Computed values

At the HISS level, interstitial F in amorphous Ga-Zn oxide (Ga:Zn = 2:1) (mean over sites, Fermi level at the conduction band minimum, against ½F2) (remark: a learned potential made the glass; not checked against measurements) shows a defect formation energy E^f[X^q] for q = -1 of -4.18 eV. At the rev-vdW-DF2 level, the band of the bend of NH bonded to two Mo and N (the lower in wavenumber of 2 such; one mode per cell) at the reacting site after the step N2H4 → NHNH2* + H* (N2H4 dissociates at a bond to H) on bare Mo(110) (1.1 nm² cell) (remark: not checked against measurements; the product may have lower forms) shows an infrared band strength per cell for out-of-plane polarisation of 0.3 km/mol. According to HSE06-D3(BJ)//r2SCAN+rVV10, the etch step *Ga + *AsH2 + HF(g) → *Ga-F + AsH3(g) (HF turning AsH2 into AsH3; once the site has reacted with 2 HF) on bare GaAs(110) (1.35 nm² cell) (remark: its k-points omit Γ, so the gap may be too wide) has a lowest unoccupied energy level of the slab relative to vacuum after the reaction step and removal of any gaseous product of -4.11 eV. At the r2SCAN + T-matrix and Boltzmann transport level, Ni on Ga's site in β-Ga2O3 in C2/m (octahedral Ga site, charge +1, no free-carrier scattering, 1e20 defects/cm³) (remark: this method missed its lab check on dopants that give free carriers; the change in the bonds probably reaches beyond the atoms calculated; the longest shear waves are probably too slow) shows an average defect scattering rate of 1 THz phonons from mass contrast alone of 0.0020 ns⁻¹. At the r2SCAN+rVV10 level, a free-standing α-Al2O3(10-10) slab (corundum, R-3c) with 8 cation layers (4.8 × 4.8 × 13.0 Å indexing cell, p(2×1), bare, 2 Mg_Al with 1 V_O per 123 Å² cell, dopants in the sub-surface cation layer) (remark: not checked against measurements; includes a move of the O vacancy to the surface) shows a dopant-induced mean bond-vector change of cation layer 7 (layers counted from the face near the dopants) of 0.01 Å and a dopant-induced mean bond-vector change of cation layer 8 (layers counted from the face near the dopants) of 0.01 Å. According to PBEsol ΔSCF on r2SCAN+rVV10 geometries, a surface Pd atom (bonded to 9 Pd, and to N of the adsorbate; 0.1 Å above the adsorbate-free surface's top heavy atom) beside reacted SiH(NMe2)3 (split into C6H18N3Si (on Pd) and H (on Pd)) on clean (111) surface of palladium (surface coverage 0.95 nm⁻²) (remark: its lab check passed, but had no case like this; other products may be lower) has a Pd 3d5/2 core-level binding energy (CLBE, Fermi-level reference, aligned to one measured peak) of 335.38 eV and an EB(Pd 3d5/2) − EB(substrate Pd 3d5/2) of 0.29 eV. At the r2SCAN with a full core hole level, an O atom (of a hydroxyl; neighbours Zn at 1.91 Å (which has 3 O), Zn at 1.95 Å (4 O); H at 0.968 Å; 0.97 Å from the defect) at interstitial H (charge +1; as a hydroxyl; nearest metals Zn at 2.5 Å, Zn at 2.6 Å, Ga at 3.3 Å, Zn at 3.4 Å and In at 3.4 Å) in a-InGaZnO4 at a low density of 5.24 g/cm³ (remark: such values missed their lab check; a learned potential made the glass; includes a lasting rearrangement of the glass) shows a shift in the O K-edge absorption threshold with respect to the same atom without the defect of 2.11 eV and a centre-of-gravity shift of the O K-edge absorption spectrum with respect to the same atom in the defect-free cell of 1.00 eV. According to r2SCAN+rVV10, the band of the symmetric Ru-C stretch of CH bonded to two C and Ru (one mode per cell) at the reacting site before the step O-Ru(C5H5)* + H2O + H2O → O-Ru(OH)* + CpH + H2O (earlier: RuCp2 binds at O-H and loses Cp as CpH) on (101) surface of α-cristobalite SiO2 with 4.9 Q³ silanols/nm² (slab model with a cell area of 1.6 nm²) (remark: less sure, as it couples to atoms that were held) has a weight of the assigned motion in the band of 67 %.